Calculations on cubic FeCuSn (F-43m, #216) with DFT (r2SCAN) yield a formation energy of 0.3 eV per atom.
With DFT (r2SCAN), we obtain for orthorhombic NaLi6La4V8O24 (Pmm2, #25) a formation energy of -2.8 eV per atom.
Calculations on rhombohedral TiAsPSe6 (R3, #146) with DFT (r2SCAN) yield a formation energy of -0.5 eV per atom.
Calculations on tetragonal GeTcO4 (I4_1md, #109) with DFT (r2SCAN) yield a formation energy of -1.7 eV per atom.
With DFT (r2SCAN), we obtain for orthorhombic Ga2RuO5 (Cmcm, #63) a formation energy of -1.6 eV per atom.
With r2SCAN+rVV10, we obtain for monoclinic Ti3NbP5 (P2_1/m, #11) a formation energy of -1.1 eV per atom.
Calculations on cubic ZnFe3N4 (P-43m, #215) with DFT (r2SCAN) yield a formation energy of -0.1 eV per atom.
With DFT (r2SCAN), we obtain for triclinic TiNb4Te2S6 (P-1, #2) a formation energy of -1.1 eV per atom.
With r2SCAN+rVV10, we obtain for orthorhombic Hf2Si3Bi2 (Cmcm, #63) a formation energy of -0.4 eV per atom.
Calculations on Co2GaB (Cmcm) with DFT (r2SCAN) yield a formation energy of -0.1 eV per atom.
Calculations on trigonal PdB3 (P-3m1, #164) with DFT (r2SCAN) yield a formation energy of 0.0 eV per atom.
With DFT (r2SCAN), we obtain for orthorhombic Mn2B (Cmcm, #63) a formation energy of -0.3 eV per atom. Experiment gives Mn2B (tetragonal, I4/mcm) a formation enthalpy of -91.6 kJ/mol (298 K).
With r2SCAN+U, we obtain for Mn3Fe9O16 (Pm) a formation energy of -1.8 eV per atom.
With r2SCAN+rVV10, we obtain for Cs2SrCdI6 (P-3m1) a formation energy of -1.5 eV per atom.
With r2SCAN+rVV10, we obtain for orthorhombic TaNF2 (Pnma, #62) a formation energy of -2.5 eV per atom.
With DFT (r2SCAN), we obtain for tetragonal Tl2SnGeTe4 (I-42m, #121) a formation energy of -0.2 eV per atom.